When HfN4NbZr2 [#47] is calculated with r²SCAN (remark: doubtful: it includes the strain energy of another functional's geometry), the enthalpy of formation is -1.79 eV per atom.
We ran PBEsol+D3(BJ) on As4Ba3Zn2 [#12] (remark: doubtful: it includes the strain energy of another functional's geometry) and found that its enthalpy of formation is -0.87 eV per atom.
When Cl6CsI [#166] is calculated with GGA-PBEsol, the enthalpy of formation is -0.78 eV per atom.
When Mg3N6NbTa2 [#12] is calculated with GGA-PBEsol, the enthalpy of formation is -1.20 eV per atom.
We ran r²SCAN+D3(BJ) on CuLuOS [#67] and found that its enthalpy of formation is -2.22 eV per atom.
We ran HSE on MgMoN2 [P63mc] and found that its enthalpy of formation is -0.58 eV per atom.
We ran LDA on Ni5Pd [#187] and found that its enthalpy of formation is 0.10 eV per atom.
We ran MS1 on AlAsPY [#160] and found that its enthalpy of formation is -0.86 eV per atom.